Calculated properties

| crystal | space group | system | functional | remark | result |
|---|---|---|---|---|---|
| gaseous SbH2(NMe2)⁻ | - | doublet, anion of: (dimethylamido)dihydridoantimony | ωB97X-D3(BJ) | the ion is at best metastable | shortest Sb-H distance (center to ligand) 1.718 Å; longest Sb-H distance (center to ligand) 1.817 Å; Sb-N distance 2.289 Å; H-Sb-H angle 85 degrees; smallest H-Sb-N angle 81 degrees; largest H-Sb-N angle 139 degrees |
| gas-phase ion-pair formation e⁻ + GeH2Me2 → GeHMe2⁺ + H⁻ + e⁻ | - | - | r2SCAN-D4//ωB97X-D3(BJ) | not checked against measurements | thermochemical threshold energy at 0 K 9.66 eV |
| anatase TiO2 | I41/amd | interstitial Li, in the lowest form on its migration path | HSE06 | not checked against measurements | relaxation volume (charge +1, Fermi level at the valence band top) 3.0 Å³; relaxation volume (charge +1, Fermi level at the conduction band bottom) 2.7 Å³ |
| gas-phase reaction Hf(NiPr2)(OMe)3 → HfH(OMe)3 + iPrN=CMe2 | - | - | ωB97M-V//PBE0-D3(BJ) | not checked against measurements; the saddle lies below the separated products | activation enthalpy at 298 K (one step) 159.8 kJ/mol; Gibbs energy of activation at 298 K and 1 bar (one step) 166 kJ/mol; Gibbs energy of activation at 500 K and 1 bar (one step) 167 kJ/mol; Gibbs energy of activation at 700 K and 1 bar (one step) 168 kJ/mol |
| [Cr(CH3N5)(OH)(H2O)4]²⁺(aq) | - | octahedral, quartet, ligand bound by 1 ring N, protonated at ring N; ligand, in any protonation state: 5-aminotetrazolate | ωB97M-V/SMD//B3LYP-D4 with no outer waters | - | intrinsic atomic orbital charge on Cr 1.53 e; intrinsic atomic orbital charge on the 5-aminotetrazolate ligand 0.25 e; mean intrinsic atomic orbital charge per water ligand 0.18 e; intrinsic atomic orbital charge on the hydroxide ligand -0.51 e; intrinsic atomic orbital charge on the most positive H 0.448 e; spin population on Cr 2.92 |
| Mg–Mg pair (neutral atoms, isolated) | - | lowest state found, E(AB) − E(A) − E(B) | scalar-relativistic Hartree-Fock | not checked against measurements | interaction energy (1.4 Å apart) 12.79 eV; interaction energy (1.5 Å apart) 10.24 eV; interaction energy (1.6 Å apart) 8.270 eV; interaction energy (1.8 Å apart) 5.405 eV; interaction energy (2 Å apart) 3.534 eV; interaction energy (2.2 Å apart) 2.377 eV |
| Cu interstitial in a-Na2Si2O5 | - | in the 0 charge state, mean over the most stable site of each cell | r²SCAN | this method missed its lab check; a learned potential made the glass; charge or spin leaves the guest in some cells | distance from Cu to its nearest atom 1.90 Å |
| amorphous mixed oxide of indium, gallium and zinc in the atomic proportions 1:3:6 | - | Zn atom (neighbours O at 1.88, 1.97 and 1.99 Å; nearest metal Zn at 2.84 Å; 2.11 Å from the defect) at an O vacancy (charge +1; the missing O was bonded to 4 Zn; nearest metals Zn at 1.8 Å, Zn at 2.1 Å, Zn at 2.7 Å, Zn at 2.8 Å and Ga at 3.5 Å) | HSE06 on r2SCAN geometries | not checked against measurements; a learned potential made the glass; the isotropic part lacks core polarization; this form is never the stable one in HSE06 | isotropic ⁶⁷Zn hyperfine coupling 223 MHz; principal ⁶⁷Zn hyperfine value (smallest in size) 212 MHz; principal ⁶⁷Zn hyperfine value (middle in size) 214 MHz; principal ⁶⁷Zn hyperfine value (largest in size) 242 MHz |
| tetragonal CuAl2 (copper dialuminide) | #140 | suspended (110)-oriented film, 0.99 nm in thickness,, 9-layer slab, Al-terminated on both sides, outermost Al–Al interlayer spacing 1.35 Å before relaxation, ordered F adlayer on the top surface at 4.9 atoms/nm², transport along [001] at 300 K | r²SCAN | not checked against measurements | ballistic conductance per width 7.09 G₀/nm; ballistic conductance per cross-sectional area 0.556 ×10¹⁵ S/m²; ratio to the bulk's ballistic conductance per area 0.498; ratio to the bulk's conductivity (at the same constant relaxation time) 0.298; ratio to the clean film's ballistic conductance (along the same crystal direction) 0.609 |
| In–As bond cleavage in In(OH)2(H2O)-AsH2 (InAs cluster model) by acetic acid in aqueous solution | - | 3 extra explicit H2O, [etchant] = 1 M, incoming ligand coordinates to the metal first | ωB97M-V/SMD//B3LYP-D4 | this method missed its lab check; the change with temperature is unreliable; the metal has fewer neighbors than in many solids, so may react far more easily than its film; the metal may hold too few waters; ωB97M-V's barriers on metals are below measured ones | Gibbs energy barrier at 80 °C (largest rise from the reactants or any minimum reached first, even off the path) 99.0 kJ/mol; log10 of the Eyring rate per bond in s⁻¹ (80 °C, 1 mol/L of etchant) -1.8 |
| hexagonal Mg (elemental magnesium) | #194 | 1/3[-1-123](11-22) slip | RPBE on r2SCAN geometries | not checked against measurements | unstable stacking fault energy (also relaxed sideways) 369 mJ/m² |
| zinc-blende aluminum monophosphide | - | O at an interstitial site (O(i)), charge q = 0, n_def = 1×10²⁰ cm⁻³ | r2SCAN + T-matrix and Boltzmann transport | this method missed its lab check; rough, as an atom is too loosely held to be harmonic; its structure depends on the supercell's size | mean phonon-defect scattering rate (1 THz) 0.13 ns⁻¹; mean phonon-defect scattering rate (1.5 THz) 24 ns⁻¹; mean phonon-defect scattering rate (2 THz) 8.0 ns⁻¹; mean phonon-defect scattering rate (3 THz) 14 ns⁻¹; mean phonon-defect scattering rate (4 THz) 54 ns⁻¹; mean phonon-defect scattering rate (6 THz) 71 ns⁻¹ |
| Ru interstitial in a-TiO2 | - | Fermi level in the centre of the gap | r²SCAN | not checked against measurements; a learned potential made the glass | most stable charge state 4 e |
| HfO2 | Pca21 | Ti on Hf's site, net spin 0 μB at charge 0 and 1 μB at charge -1 | HSE06 | - | transition level above valence band (0/-1) 3.72 eV; transition level below conduction band (0/-1) 2.36 eV |
| OH-covered SiO2 (101) surface (α-cristobalite model) with 4.9 (Si-O)3Si-OH groups per nm² | - | etch step (*O)SiF3 + HF(g) → *OH + SiF4(g) (HF breaking the last Si-O back bond, with a neighbouring group of the surface as the proton's relay; once the site has reacted with 2 HF), periodic surface cell, 1.63 nm² in area | HSE06-D3(BJ)//r2SCAN+rVV10 | not checked against measurements | adsorption energy before reaction (negative if bound) -0.66 eV; reaction energy (from the separated reactants to the separated products) -0.07 eV; reaction energy (from the separated reactants to the separated products, at the best site found) -0.11 eV; reaction energy (from the separated reactants to the adsorbed products, before desorption) -0.40 eV; desorption energy of the gaseous product 0.33 eV |
| orthorhombic NiSi (nickel monosilicide) | #62 | Ni-site Mo (MoNi) | PBEsol | not checked against measurements | formation energy relative to that of Mo's most stable site (extreme Ni-rich limit, where a native defect costs no energy) 0.00 eV; formation energy relative to that of Mo's most stable site (extreme Si-rich limit, where a native defect costs no energy) 0.00 eV; formation energy relative to that of Mo's most stable site (chemical potentials midway between their two extremes) 0.00 eV |
| anatase-type TiO2 doped with 2 Ti-site Sb and 2 O-site N per 8 formula units | - | lowest-energy config. found, stress = 0, s.g. Pmm2, ideal-anatase axes a ≤ b | LDA | not checked against measurements; functionals disagree on whether it's polar; the cell is polar, so this may be a frozen ferroelectric's response; includes local shifts around the defects | ionic polarization from formal charges 7.9 μC/cm² |
| Mo(CO)3(OH2)⁻ + CO⁺ ion-pair channel of gas-phase Mo(CO)4(OH2) under electron impact | - | - | B2GP-PLYP-D3(BJ)//ωB97X-D3(BJ) | not checked against measurements | thermochemical threshold energy at 0 K 14.66 eV |
| amorphous Si3N4 with 4.3 NH2 and 4.3 NH per nm² | - | Mo(CO)6 adsorbed, 1.16 nm² cell | HSE06-D3(BJ)//r2SCAN+rVV10 | not checked against measurements; one patch of a glass that a learned potential made; the slab has a lower form | molecular adsorption energy (negative if bound) -0.67 eV |
| IrSi | Pnma | randomly placed Si vacancies, 6.0 per 100 lattice sites, or 12% of the Si sites, atoms at rest, averaged over directions | r2SCAN + Kubo-Greenwood on PBEsol geometries | not checked against measurements; part may come from the host's own distortion; a cell changed shape, which a film might not allow | residual resistivity 217 μΩ cm; residual resistivity per defect concentration 36 μΩ cm per % of sites |
| a-InGaZnO4 | - | Ga atom (bonded to 4 O; 3.52 Å from the defect) at an O vacancy holding two H (charge +2; as one H on metal and a hydroxyl; the missing O was bonded to 3 In and 1 Zn; nearest metals In at 1.8 Å, Zn at 2.0 Å, In at 2.4 Å, In at 2.6 Å and Ga at 3.5 Å) | HSE06 on r2SCAN geometries | such values missed their lab check; a learned potential made the glass; includes a lasting rearrangement of the glass | quadrupole coupling C_Q of ⁷¹Ga -11.1 MHz |
| otherwise H-covered Si(001)-2×1 | - | reaction NH3(g) → NH2* + H* (dissociative adsorption; NH2 goes to the Si atom and H to the Ge atom) at the two atoms of one dimer (bare Si and bare Ge), 2.36 nm² cell | HSE06-D3(BJ)//r2SCAN+rVV10 | r2SCAN+rVV10 missed its lab check on barriers | activation barrier (from the adsorbed state) 1.09 eV; transition-state energy (relative to the separated reactants) -0.38 eV; reverse barrier 1.63 eV |
| GaAs | F-43m | slip by 1/6[11-2] on (111), in the glide set, with 2×10²⁰ free holes per cm³ | LDA on r2SCAN geometries | not checked against measurements | unstable stacking fault energy (relaxed only along the normal) 1290 mJ/m²; fault energy after the whole slip (relaxed only along the normal) 50.3 mJ/m² |
| AlAs (aluminium arsenide) | - | Al-site P (PAl), q = +2, without phonon-carrier scattering | HSE06 (partly with r2SCAN force constants) + T-matrix and Boltzmann transport | the same calculation in r2SCAN missed its lab check on dopants that give free carriers; the defect's scattering is probably a little low | threshold defect concentration (lowering the lattice thermal conductivity at 300 K by 10%) 1.1e+19 cm⁻³; threshold defect concentration (lowering the lattice thermal conductivity at 300 K by 50%) 1.7e+20 cm⁻³ |
| gaseous Si(NMe2)3(iPr-amd) | - | iPr-amd: N,N'-diisopropylacetamidinato | PBE0-D3(BJ) | - | dipole moment 2.29 D; HOMO energy -6.05 eV; calculated HOMO-LUMO gap 5.74 eV; zero-point energy 1301.1 kJ/mol; standard entropy at 298 K 729 J/(mol K); harmonic wavenumber of the strongest infrared band 1709 cm-1 |
| gaseous GeH3F | - | name: fluorogermane | CCSD(T)//ωB97X-D3(BJ) | - | vertical ionization energy 12.60 eV |
| orthorhombic Ni5Al3 | #65 | vacancy on the Ni sublattice (VNi), with b the longer of the a and b axes | r2SCAN + transition-state theory with r2SCAN vibrations | this method missed its lab check on diffusion in compounds | log10 of the defect's own diffusion coefficient in cm²/s at 300 °C (along a) -14.4 |
| an isolated pair of neutral Sc and Lu atoms | - | lowest electronic state found, spin-unrestricted | scalar-relativistic r2SCAN | - | expectation value of S² (2.2 Å apart) 6.03; expectation value of S² (2.4 Å apart) 6.04 |
| an O vacancy in amorphous In-Zn oxide (In:Zn = 5:1) | - | 174-atom sample no. 7 | DD-PBE0 + transition-state theory with r2SCAN prefactors | a learned potential made the glass; not checked against measurements; the highest saddle's energy is only estimated; corrected for the glass's own relaxation | log10 of the defect's diffusivity in cm²/s (charge +2, at 100 °C) -13.9; log10 of the defect's diffusivity in cm²/s (charge +2, at 200 °C) -11.2; log10 of the defect's diffusivity in cm²/s (charge +2, at 300 °C) -9.5; log10 of the defect's diffusivity in cm²/s (charge +2, at 400 °C) -8.3 |
| 4H-carborundum | - | Si-site Cu (CuSi), 4H, Si(h) site, neutral charge state, 3 unpaired electrons | PBEsol | from a small supercell, whose images affect the defect strongly | on-site force constant of Cu (softest direction) 10.5 eV/Å²; on-site force constant of Cu (intermediate direction) 10.9 eV/Å²; on-site force constant of Cu (stiffest direction) 10.9 eV/Å² |
| bare (110)-oriented tungsten surface | - | surface W atom (bonded to H and 10 W, and to Si of the adsorbate; level with the adsorbate-free surface's top heavy atom) beside reacted SiHMe3 (split into C3H9Si (on W) and H (on W)), adsorbate coverage of 0.88 per nm² | RPBE ΔSCF on r2SCAN+rVV10 geometries | its lab check passed, but had no case like this; other products may be lower | core-level W 4f7/2 binding energy (from the Fermi level, calibrated to one measured line) 31.13 eV; core-level W 4f7/2 binding-energy shift (relative to the substrate's own line) -0.26 eV |
| N on O's site in amorphous In-Ga-Zn oxide (In:Ga:Zn = 3:2:1) | - | at an O site originally bonded to Ga at 1.88 Å, Ga at 1.89 Å, In at 2.25 Å, In at 2.29 Å | DD-PBE0 | a learned potential made the glass; not checked against measurements, and a related check on crystals missed; one site in one model | reaction energy of filling the O vacancy (negative if favourable) (from ½N2, charge 0 when empty and -1 when filled, Fermi level at the conduction band minimum) -0.33 eV; reaction energy of filling the O vacancy (negative if favourable) (from ½N2, charge +2 when empty and -1 when filled, Fermi level at the conduction band minimum) -1.48 eV |